Simulation summary

The (010) surface of titanium aluminum vanadium carbide TiAlV2C4 (space group C2/m) (d_slab = 4.4 Å) was studied in LDA (remark: doubtful: the cells may differ in a second way, such as a distortion that only some of them made, so their differences needn't come from the stated change), where its work function equals 4.66 eV.

The (110) surface of Au4Al3 (space group I4/mmm) (9.8 Å film) was studied in HSE06, where its work function equals 4.72 eV.

The (110) surface of Ta-Nb-Mn compound TaNb2Mn3 (space group P4/mmm) (d_slab = 6.4 Å) was studied in AM05, where its work function equals 4.14 eV.

The (11-20) surface of Ba-Pt-Al compound BaPtAl2 (space group R3m) (d_slab = 10.9 Å) was studied in rMS-RPBEl, where its work function equals 2.79 eV.

A (0001)-cut slab of Mg-Ir-Cu compound Mg4IrCu2 (around 14 Å in thickness, indices relative to the ordered structure's axes, outermost Mg exchanged for In) was studied in HSE06 (remark: doubtful), where its work function equals 4.35 eV.

Within r2SCAN, the (001) surface of Ba4Ga (space group I4/m) (12.5 Å film) is found to have a work function of 2.41 eV.

Within PBEsol, the (311) surface of L12 Fe3Ge (d_slab = 6.5 Å) is found to have a work function of 4.47 eV.

The (001) surface of scandium indium oxide Sc4In2O (space group I4/mmm) (d_slab = 15.1 Å) was studied in PBEsol, where its work function equals 3.61 eV.

The (010) surface of TiRh2 (space group Cmmm) (11.8 Å film) was studied in PBEsol, where its work function equals 4.92 eV.

The (001) surface of La5RuTe4 (space group I4/m) (6.4 Å film) was studied in vdW-DF3-opt2, where its work function equals 3.35 eV.

The (001) surface of cesium vanadium fluoride Cs2VF4 (space group I4/mmm) (d_slab = 7.3 Å) was studied in PBEsol (remark: not the ground state; doubtful), where its work function equals 1.28 eV.

Within AM05, the (0001) surface of scandium vanadium oxide ScVO3 (space group R-3) (d_slab = 9.3 Å) is found to have a work function of 4.47 eV.